Calculated properties

hydroxylated monoclinic HfO2(-111), with 2.3 terminal OH and 2.3 bridging OH per nm², Hf atom (bonded to 12 C) of intact adsorbed HfCp2Me2, coverage 0.76 per nm² | HSE06 ΔSCF on r2SCAN+rVV10 geometries (remark: not checked against measurements; less sure for a transition metal in a compound) | core-level Hf 4f7/2 binding-energy shift (relative to Hf bonded to 12 C in gaseous HfCp2Me2) 0.07 eV